| crystal | space group | experiment | functional | static εr |
|---|---|---|---|---|
| WMgO4 | #63 | WMgO4 (P2/c): static permittivity 18 (298 K, eps11 component, 5-500 kHz) | PBEsol | 6.5 |